Computed values

HSE06 predicts that an isolated sheet of AlMnTe4 in P2/m (2-layer stack) has a net spin moment of 0.46 μB per atom.